{"formula": "intermetallic Sr2Rh3CuGa4", "sg": "P-4m2, No. 115", "xc": "DFT-r2SCAN", "density of electronic states at ε_F [per eV per atom]": 0.51}
{"formula": "Zr3FeGa3Ge2 (zirconium iron gallium germanide)", "sg": "P-62m, No. 189", "xc": "DFT-r2SCAN", "density of electronic states at ε_F [per eV per atom]": 0.53}
{"formula": "intermetallic ScMgRuPd", "sg": "P4mm, No. 99", "xc": "DFT-r2SCAN", "density of electronic states at ε_F [per eV per atom]": 0.45}
{"formula": "CuAu4Zn2Sn", "sg": "R-3m", "xc": "DFT-r2SCAN", "density of electronic states at ε_F [per eV per atom]": 0.29}
{"formula": "CoFe2Se4", "sg": "C2/m", "xc": "DFT-r2SCAN", "density of electronic states at ε_F [per eV per atom]": 0.33}
{"formula": "Mo4Mn", "sg": "I4/m", "xc": "DFT-r2SCAN", "density of electronic states at ε_F [per eV per atom]": 0.72}
{"formula": "intermetallic Ti2NiCu", "sg": "P4/mmm, No. 123", "xc": "DFT-r2SCAN", "density of electronic states at ε_F [per eV per atom]": 1.01}
{"formula": "intermetallic La3Ni8Rh", "sg": "R-3m, No. 166", "xc": "DFT-r2SCAN", "density of electronic states at ε_F [per eV per atom]": 0.58}